Calculated properties

compound & space group & system & experimental value & functional & remark & result \\
\hline
(11$\bar{2}$0)-oriented InAlN$_{2}$ surface & P3m1 & 8.2 Å slab & - & PBEsol+D3 & doubtful: it includes the strain energy of another functional's geometry & surface energy 1.86 J/m2 \\
epsilon-GaSe & - & sheet, N = 2 layers & GaSe (phase not stated): electron affinity 3.35 eV & HSE06@PBE & - & electron affinity 3.64 eV \\
TiCrCl$_{6}$ & R3 & sheet, 1L & - & rev-vdW-DF2 & - & electron affinity 5.32 eV \\
chalcopyrite CuGaS$_{2}$ & I$\bar{4}$2d & lead substitutional on copper (Pb$_\text{Cu}$), substitution level 1/8 & - & DFT-PBEsol & doubtful & substitution energy 2.67 eV \\
CuZn & R$\bar{3}$m & - & - & rev-vdW-DF2 & - & density of states within about 0.2 eV of the Fermi level 0.268 states/eV per atom; mean Fermi velocity 11.77 10⁵ m/s \\
orthorhombic ZnSiN2 & Pna21 & (100) surface, 13.1 Å film & - & DFT-PBEsol & - & surface energy 2.09 J/m2 \\
In$_{3}$BN$_{4}$ & P$\bar{4}$3m & - & - & PET-OMAD-S (machine-learned potential) & - & energy of formation -0.07 eV/atom \\
MnCoPd$_{2}$ & Pmmm & - & - & DFT-PBE & - & Poisson's ratio (Hill average) 0.306; longitudinal speed of sound in a polycrystal 5.053 km/s; transverse speed of sound in a polycrystal 2.669 km/s; elastic Debye temperature 367.8 K \\